DFT results

compound, symmetry, system, functional, calculated band gap [eV], expt.
Al4NAsSb2, "P3m1, no. 156", at the lattice parameters of Ga4NAsSb2, r2SCAN, 0.00, -
In5BP5Sb, "Pmm2, no. 25", -, PBEsol, 0.00, -
La3Pd4Cu4, Immm, +1% uniaxial strain along [100], PBEsol, 0.00, -
scheelite zirconium orthogermanate, -, [100]–[001] shear strain: +6.75%, r2SCANh, 5.51, -
C12H14Cl4N4O2Pt, "P-1, no. 2", under an applied pressure of 4.5 GPa, MN15, 4.61, -
thiourea (CH4N2S), Pnma, -, HSE06+D3, 4.61, -
YBrClI, "P-1, no. 2", "ε = +1% along [010], all other strain components zero", r2SCAN+rVV10, 2.97, -
CdCu4S5, "I-4, no. 82", at the lattice parameters of MnCu4S5, HSE06, 0.00, -
InLuGe2O7, C2/m, -, BEEF-vdW, 2.72, -
HfSbO4, "C2/m, no. 12", -, vdW-DF2, 0.00, -
ZnAl4As4Te, "R3m, no. 160", at the lattice parameters of ZnAl4As4Se, SG4, 0.89, -
Lu2CuO4, I4/mmm, -, PBEsol, 0.00, -
CdZrSi2O7, "C2, no. 5", -, evGW0@PBEsol, 6.02, -
high cristobalite (silicon(IV) oxide), -, "ε = +4.5% along [111], all other strain components zero", PBE0@PBE, 7.66, unstrained SiO2 (phase not stated): band gap 9.0 eV (300 K)
Zr6CrSb2, "P-62m, no. 189", -, r2SCAN+rVV10, 0.00, -
Gd2Mn2O7, "C2/m, no. 12", "ε = -3.6% along [100], all other strain components zero", HSE06, 0.00, -